Computed values

MoSeS, sheet; LDA (remark: doubtful: the cell and its end members may not have kept one structure); alloy formation energy referenced to the corresponding MoS2 and MoSe2 sheets: -3.072 meV/atom